DFT results

- rhombohedral RuAgF$_6$ (space group R$\bar{3}$), V$_\text{Ru}$[0], 32-site supercell: TASK M$_{tot}$ per cell 8 μB, largest on-site spin moment 2.194 μB
- cubic Ba$_2$CdPoO$_6$ (space group Fm$\bar{3}$m), N$_\text{O}$, 1 of 24 replaced: PBEsol+D3(BJ) M$_{tot}$ per cell 1.076 μB, largest on-site spin moment 0.893 μB
- triclinic Ga$_2$Al$_2$P$_3$As (space group P1), Ga$_\text{P}$[0] (site 6 of 6), 32-site supercell: LAK (remark: doubtful: the moment doesn't fit the electron count, so bands are partly filled on this k-mesh) M$_{tot}$ per cell 1.333 μB, largest on-site spin moment 0.242 μB
- MgPbSSe (space group P-6m2), P substituting for S (next to 6 Mg), 1 in 8: GGA-PBEsol (remark: doubtful) M$_{tot}$ per cell 0.216 μB, largest on-site spin moment 0.073 μB
- MgSiO$_3$ ilmenite, Ga$_\text{Si}$, 1 of 8 replaced: r2SCAN+D3(BJ)-ATM M$_{tot}$ per cell 1 μB, largest on-site spin moment 0.099 μB
- CdGeP$_2$ chalcopyrite, Sc$_\text{Cd}$, 1 of 8 replaced: r2SCAN+rVV10 (remark: doubtful: the moment doesn't fit the electron count, so bands are partly filled on this k-mesh) M$_{tot}$ per cell 0.704 μB, largest on-site spin moment 0.237 μB
- monoclinic CsCr$_5$Se$_8$ (space group C2/m), V$_\text{Se}$[0] (site 4 of 4), 28-site supercell: GGA-PBEsol (remark: doubtful: it relaxed to a cell whose proportions differ from the given one's by over 8%) M$_{tot}$ per cell 32 μB, largest on-site spin moment 3.339 μB
- trigonal SrMnTeO$_6$ (space group P312), Mn$_\text{i}$[0], 27-site supercell: TASK M$_{tot}$ per cell 16 μB, largest on-site spin moment 4.330 μB
- monoclinic SrCuInSe$_3$ (space group P2$_1$/m), V$_\text{Cu}$[0], 24-site supercell: r²SCAN (remark: doubtful) M$_{tot}$ per cell 0.333 μB, largest on-site spin moment 0.052 μB
- Lu2MnSe4 (space group I41/amd), Hf substituting for Lu, 1 in 8: TM (remark: doubtful: the moment doesn't fit the electron count, so bands are partly filled on this k-mesh) M$_{tot}$ per cell 19.22 μB, largest on-site spin moment 4.247 μB
- K2LiGaF6 (space group Fm-3m), Sr substituting for K, 1 in 6: GGA-PBEsol (remark: doubtful) M$_{tot}$ per cell 0.374 μB, largest on-site spin moment 0.113 μB
- RbEuS2O8 (space group C2/c), neutral S vacancy, 48-atom cell: GGA-PBEsol M$_{tot}$ per cell 24 μB, largest on-site spin moment 6.188 μB